CaNi2Si (P63/mmc, hexagonal) | r2SCAN, from the Fermi surface | average plasma frequency: 5.50 eV
Y6C2I7 (C2/m, monoclinic) | r2SCAN+rVV10, from the Fermi surface | average plasma frequency: 1.39 eV
LaMgNiAgIn2 (Cmcm, orthorhombic) | r2SCAN, from the Fermi surface | average plasma frequency: 3.52 eV
Y8C3I9 (C2/m) | r2SCAN+rVV10, from the Fermi surface | average plasma frequency: 1.60 eV